{"compound": "AgSeH", "space_group": "Ama2", "method": "r2SCAN meta-GGA", "conduction-band effective mass along a [m_e]": 0.12, "electron effective mass along b [m_e]": 0.22, "effective mass of electrons along the crystallographic c axis [m_e]": 0.34}